Calculations on AlIr<sub>2</sub>O<sub>6</sub> (space group P4<sub>2</sub>/mnm) with r2SCAN yield a formation energy of -1.58 eV per atom.
With HSE06, we obtain for O<sub>6</sub>SnTi<sub>2</sub> (space group P-31m) a formation energy of -2.64 eV per atom.
Calculations on Cu<sub>2</sub>O<sub>11</sub>Ta<sub>4</sub> (space group C2/c) with r²SCAN+U yield a bulk modulus of 189 GPa.
Calculations on Al<sub>2</sub>Cd<sub>3</sub>Ge<sub>3</sub>O<sub>12</sub> (space group Ia-3d) with r2SCAN yield a volume of 11.1 Å³ per atom.
Calculations on a (001) slab of Ir<sub>6</sub>Th<sub>2</sub>Y<sub>5</sub> (space group I4/mmm) with r2SCAN yield a surface energy of 0.84 J/m².
With HSE06, we obtain for Ag5Pd2In5(SO4)12 (space group P2/m) a density of 4.15 g/cm³.
With r²SCAN+rVV10, we obtain for Be<sub>4</sub>CdTe<sub>5</sub> (space group R3m) a density of 5.31 g/cm³ and a cohesive energy of 3.36 eV/atom.
With r2SCAN, we obtain for InSn2(PO4)2F5 (space group P21/c) a formation energy of -2.39 eV per atom.